DFT results

formula	space group	case	functional	remark	result
TiNaNBr	R3m	+1.5% biaxial strain parallel to (0001)	MACE-MPA-0 (machine-learned potential)	-	strain energy Es 3.966 meV/atom; average of the two in-plane principal stresses (tension taken as positive) 2.486 GPa
RuCo4Si10	Immm	+1.5% biaxial strain in the (001) plane	GFN1-xTB (tight binding)	-	strain energy Es 3.157 meV/atom; average of the two in-plane principal stresses (tension taken as positive) 2.749 GPa
Sn₄SSeTe₂	Pm	-0.8% biaxial strain parallel to (001)	DFT-LDA	-	strain energy Es 0.810 meV/atom; average of the two in-plane principal stresses (tension taken as positive) -0.500 GPa
Mg3CdZn4O8	Pm	-1.5% biaxial strain in the (001) plane	GGA-PBE	-	strain energy Es 3.507 meV/atom; average of the two in-plane principal stresses (tension taken as positive) -2.874 GPa
MgKSb	P4/nmm	-3% (001) biaxial strain, out-of-plane dimension fixed	DFT-LDA	-	strain energy Es 12.89 meV/atom; average of the two in-plane principal stresses (tension taken as positive) -2.472 GPa
Nb₂TaHf₃C₆	P3̄m1	+1.2% biaxial strain parallel to (112̄0)	PET-MAD-S 1.6 (machine-learned potential)	-	strain energy Es 5.539 meV/atom; average of the two in-plane principal stresses (tension taken as positive) 6.126 GPa
In2Ga2SeTe3	Fmm2	-3% biaxial strain in the (100) plane	r2SCAN meta-GGA	-	strain energy Es 7.686 meV/atom; average of the two in-plane principal stresses (tension taken as positive) -1.431 GPa
Zn₅HgSe₆	Pm	-1% biaxial strain parallel to (001)	Stillinger-Weber (force field)	-	strain energy Es 1.740 meV/atom; average of the two in-plane principal stresses (tension taken as positive) -1.181 GPa
NbP	I4₁md	+3% (001) biaxial strain, out-of-plane dimension fixed	PET-MAD-S 1.6+D3(BJ) (machine-learned potential)	-	strain energy Es 35.73 meV/atom; average of the two in-plane principal stresses (tension taken as positive) 11.54 GPa
chalcopyrite InCuSe₂	I4̄2d	-0.75% biaxial strain parallel to (001)	GGA-PBEsol	-	strain energy Es 0.563 meV/atom; average of the two in-plane principal stresses (tension taken as positive) -0.473 GPa
beta-Si₃N₄	P6₃/m	uniaxial ε_[0001] = +2%, ε⊥ = 0	DFT-LDA	-	strain energy Es 6.844 meV/atom; uniaxial stress σ (positive in tension) 10.40 GPa
B2NAs	P-4m2	-1% biaxial strain in the (110) plane	MACE-MPA-0+D3(BJ) (machine-learned potential)	doubtful: it relaxed to a cell whose proportions differ from the given one's by over 8%	strain energy Es 2.282 meV/atom; average of the two in-plane principal stresses (tension taken as positive) -3.828 GPa
Al₂GaInO₆	Cm	+4.5% biaxial strain parallel to (100)	MACE-MPA-0 (machine-learned potential)	-	strain energy Es 33.42 meV/atom; average of the two in-plane principal stresses (tension taken as positive) 10.02 GPa
VSn2S6	-	sheet, +1% biaxial strain in its plane	PET-OMat-S (machine-learned potential)	-	strain energy Es 1.900 meV/atom; mean normal membrane stress (tension positive) 0.791 N/m
ZnLi₂OSe	P4/mmm	under uniaxial strain of -1.2% in the [100] direction	MACE-MPA-0 (machine-learned potential)	-	strain energy Es 0.545 meV/atom; uniaxial stress σ (positive in tension) -1.119 GPa
CdZnS2	P3m1	+2.4% biaxial strain in the (10-10) plane, other dimensions held	Stillinger-Weber (force field)	-	strain energy Es 13.16 meV/atom; average of the two in-plane principal stresses (tension taken as positive) 3.672 GPa
Pb₃AgLa₅	P6₃/mcm	+1.6% biaxial strain parallel to (101̄0)	r2SCAN meta-GGA	-	strain energy Es 3.631 meV/atom; average of the two in-plane principal stresses (tension taken as positive) 1.147 GPa
K4CdP2	R-3m	+0.8% uniaxial strain along [11-20]	GGA-PBEsol	-	strain energy Es 0.179 meV/atom; uniaxial stress σ (positive in tension) 0.204 GPa
wurtzite AlSb	P63mc	-1.5% uniaxial strain along [0001]	r²SCAN+D3(BJ)	-	strain energy Es 2.475 meV/atom; uniaxial stress σ (positive in tension) -1.710 GPa
CoMg₃F₈	Cmmm	+2% (100) biaxial strain, out-of-plane dimension fixed	MACE-MPA-0 (machine-learned potential)	-	strain energy Es 6.741 meV/atom; average of the two in-plane principal stresses (tension taken as positive) 4.432 GPa
Al₂Zr₄CN	P3̄m1	uniaxial ε_[112̄0] = -4.5%, ε⊥ = 0	PET-OMat-S (machine-learned potential)	-	strain energy Es 27.18 meV/atom; uniaxial stress σ (positive in tension) -11.80 GPa
HgZnAu₂Ca₃Sr₃	Amm2	+2.4% biaxial strain parallel to (001)	PET-OMAD-S (machine-learned potential)	-	strain energy Es 4.976 meV/atom; average of the two in-plane principal stresses (tension taken as positive) 1.076 GPa
AlBAs₂	R3m	uniaxial ε_[11̄00] = +3.6%, ε⊥ = 0	GGA-PBE	-	strain energy Es 10.92 meV/atom; uniaxial stress σ (positive in tension) 4.994 GPa
GeBi₂Te₄	R3m	-3% biaxial strain parallel to (0001)	GFN1-xTB (tight binding)	-	strain energy Es 9.401 meV/atom; average of the two in-plane principal stresses (tension taken as positive) -1.795 GPa